Calculated properties

Calculations on Cu3 Na1 S2 Te2 Zr1 in Cmm2 with DFT (r2SCAN) yield a bulk modulus B$_{0}$ of 41 GPa. Calculations on Ca1 S2 Y1 in C2/m with DFT-PBEsol yield a bulk modulus B$_{0}$ of 80 GPa. Calculations on Li6Be3SiGe2 in Imm2 with SevenNet-l3i5 (machine-learned potential) yield a bulk modulus B$_{0}$ of 70 GPa. Calculations on Cd1 Nb1 O6 V1 in Amm2 with SG4 yield a bulk modulus B$_{0}$ of 60 GPa. With DFT (r2SCAN), we obtain for Cr2AuSe4 in Fd-3m a bulk modulus B$_{0}$ of 80 GPa. With PET-OMat-S (machine-learned potential), we obtain for Au5Ag6Zn in Immm a bulk modulus B$_{0}$ of 104 GPa. With MACE-MPA-0 (machine-learned potential), we obtain for NbFe3Ga2 in P-3m1 a bulk modulus B$_{0}$ of 172 GPa. With SevenNet-l3i5 (machine-learned potential), we obtain for Ca5 Mg1 S2 Te4 in C2/m a bulk modulus B$_{0}$ of 42 GPa. Calculations on FeCuO3 in R-3 with PET-OMat-S+D3(BJ) (machine-learned potential) (remark: not the ground state) yield a bulk modulus B$_{0}$ of 182 GPa. With PET-OMAD-S (machine-learned potential), we obtain for SrB2C2 in I4/mcm a bulk modulus B$_{0}$ of 133 GPa. Calculations on Cd2 Ga1 Li1 S1 Se3 in Cm with DFT-PBEsol yield a bulk modulus B$_{0}$ of 46 GPa. With PET-MAD-S 1.6 (machine-learned potential), we obtain for Se3 Ti2 in R-3 a bulk modulus B$_{0}$ of 66 GPa. With DFT-PBEsol, we obtain for Hf1 Pb2 Pt5 in I4/mmm a bulk modulus B$_{0}$ of 172 GPa. With DFT (r2SCAN), we obtain for La2 O2 Pb1 Sn1 in P4mm a bulk modulus B$_{0}$ of 63 GPa. Calculations on AlGaGe2Se2 in P2/m with r2SCAN+D3(BJ) yield a bulk modulus B$_{0}$ of 37 GPa. With MACE-MPA-0 (machine-learned potential), we obtain for Ni2 Ru1 Y3 in P4/mmm a bulk modulus B$_{0}$ of 87 GPa.